crystal & system & method & remark & result \\
\hline
pristine (111) facet of Rh & ordered monolayer of the phosphonic acid C12H27O3P (R-PO(OH)2 → RPO3H* + ½ H2, R = dodecyl), coverage 4.6 molecules nm⁻², 2 per surface cell & optB88-vdW on rev-vdW-DF2 geometries & not checked against measurements & energy of reaction per attached molecule starting from the unfunctionalised substrate and the gas (negative if downhill) -2.88 eV \\
bare (0001)-oriented α-Al2O3 substrate & ordered monolayer of the carboxylic acid C12H22O2 (R-COOH → RCOO* + H*, R = undec-10-enyl, H* on a surface anion), coverage 2.56 molecules nm⁻², 1 per surface cell & optB88-vdW on rev-vdW-DF2 geometries & not checked against measurements & energy of reaction per attached molecule starting from the unfunctionalised substrate and the gas (negative if downhill) -3.44 eV \\
bare Ru(0001) & ordered monolayer of the thiol C11H22S (R-SH → RS* + ½ H2, R = undec-10-enyl), 3.97 molecules per nm², 1 per cell & BEEF-vdW on rev-vdW-DF2 geometries & not checked against measurements & energy of reaction per attached molecule starting from the unfunctionalised substrate and the gas (negative if downhill) -2.29 eV; substrate work function before coating 5.23 eV \\
bare monoclinic HfO2(-111) substrate & ordered monolayer of the phosphonic acid C11H25O4P (R-PO(OH)2 → RPO3H* + H*, R = 11-hydroxyundecyl, H* on a surface anion), coverage 2.29 molecules nm⁻², 1 per surface cell & rev-vdW-DF2 & not checked against measurements; protons moved, so the layer isn't quite the equation's product & energy of reaction per attached molecule starting from the unfunctionalised substrate and the gas (negative if downhill) -4.40 eV; area-normalised energy of reaction between the uncoated substrate and the vapour (negative when exothermic) -10.1 eV/nm² \\
clean anatase TiO2(101) surface & ordered monolayer of the phosphonic acid C11H25O4P (R-PO(OH)2 → RPO3H* + H*, R = 11-hydroxyundecyl, H* on a surface anion), coverage 2.58 molecules nm⁻², 1 per surface cell & optB88-vdW on rev-vdW-DF2 geometries & not checked against measurements & energy of reaction per attached molecule starting from the unfunctionalised substrate and the gas (negative if downhill) -3.66 eV \\
pristine (110) facet of W & ordered monolayer of the phosphonic acid C12H27O3P (R-PO(OH)2 → RPO3* + H2, R = dodecyl), coverage 4.72 molecules nm⁻², 1 per surface cell & r²SCAN+rVV10 on rev-vdW-DF2 geometries & not checked against measurements & energy of reaction per attached molecule starting from the unfunctionalised substrate and the gas (negative if downhill) -4.54 eV; substrate work function before coating 5.02 eV \\
pristine (111) facet of Cu & ordered monolayer of the carboxylic acid C5H10O2 (R-COOH → RCOO* + ½ H2, R = butyl), coverage 3.64 molecules nm⁻², 1 per surface cell & BEEF-vdW on rev-vdW-DF2 geometries & not checked against measurements & energy of reaction per attached molecule starting from the unfunctionalised substrate and the gas (negative if downhill) -0.61 eV; substrate work function before coating 4.99 eV \\
pristine (110) facet of Mo & ordered monolayer of the carboxylic acid C5H10O2 (R-COOH → RCOO* + ½ H2, R = butyl), coverage 4.09 molecules nm⁻², 2 per surface cell & optB88-vdW on rev-vdW-DF2 geometries & not checked against measurements; a carboxylate has bent over, and binds through its carbon too & energy of reaction per attached molecule starting from the unfunctionalised substrate and the gas (negative if downhill) -2.72 eV \\
SiO2(0001) (α-quartz, 9.7 geminal SiOH/nm²) & ordered monolayer of the silanetriol C2H8O3Si (O-H* + R-Si(OH)3 → O-Si(OH)2R* + H2O, R = ethyl), coverage 3.25 molecules nm⁻², 2 per surface cell & rev-vdW-DF2 & not checked against measurements; the silanes aren't cross-linked & energy of reaction per attached molecule starting from the unfunctionalised substrate and the gas (negative if downhill) -0.58 eV; area-normalised energy of reaction between the uncoated substrate and the vapour (negative when exothermic) -1.9 eV/nm² \\
H-terminated Ge(100)-(2×1) (one H per dimer atom) & ordered monolayer of the alkene C14H28 (Ge-H* + R-CH=CH2 → Ge-CH2CH2R*, R = dodecyl), coverage 3.13 molecules nm⁻², 1 per surface cell & BEEF-vdW on rev-vdW-DF2 geometries & not checked against measurements & energy of reaction per attached molecule starting from the unfunctionalised substrate and the gas (negative if downhill) -1.85 eV \\
bare monoclinic ZrO2(-111) & ordered monolayer of the thiol C8H18S (R-SH → RS* + H*, R = octyl, H* on a surface anion), 2.25 molecules per nm², 1 per cell & BEEF-vdW on rev-vdW-DF2 geometries & not checked against measurements & energy of reaction per attached molecule starting from the unfunctionalised substrate and the gas (negative if downhill) -1.45 eV \\
pristine (111) facet of Au & ordered monolayer of the phosphonic acid C10H6F17O3P (R-PO(OH)2 → RPO3H* + ½ H2, R = 1H,1H,2H,2H-perfluorodecyl), coverage 2.75 molecules nm⁻², 1 per surface cell & rev-vdW-DF2 & not checked against measurements; without the herringbone reconstruction & energy of reaction per attached molecule starting from the unfunctionalised substrate and the gas (negative if downhill) -1.04 eV; area-normalised energy of reaction between the uncoated substrate and the vapour (negative when exothermic) -2.9 eV/nm²; substrate work function before coating 5.47 eV \\